formula	space group	case	functional	remark	E<sub>surf</sub> [J/m2]
hexagonal BaAg<sub>4</sub>Cd(30-31) surface	P-6m2	-	r²SCAN	-	0.72
rhombohedral Cu<sub>7</sub>Be<sub>6</sub>(10-11) surface	R-3m	-	r²SCAN	-	2.07
ScGe3	Cmcm	(131) surface	r²SCAN	-	0.96
orthorhombic CaNiO<sub>3</sub>(132) surface	Cmcm	no spin	r²SCAN	may be polar	1.48
C49 TiSi<sub>2</sub>(151) surface	-	-	r²SCAN+rVV10	-	1.98
Li2AgSb	F-43m	(111) surface	r²SCAN+rVV10	may be polar	0.73
ZnGa2SiAs4	I-42m	(110) surface	r²SCAN	-	0.75
Ag8BrCl	P4/nmm	(001) surface	r²SCAN+rVV10	-	0.24
rhombohedral SiI<sub>2</sub>(0001) surface	R-3m	-	r²SCAN+D4	-	0.09
CeMnO<sub>3</sub> perovskite(120) surface	Pnma	-	r²SCAN	-	1.24
monoclinic BaMnAlF<sub>7</sub>(20-3) surface	C2/c	-	r²SCAN+U	-	0.62
cubic Cs<sub>6</sub>ZnTl<sub>6</sub>Ge<sub>6</sub>(211) surface	Pa-3	-	r²SCAN	perhaps lowered by a distortion	0.20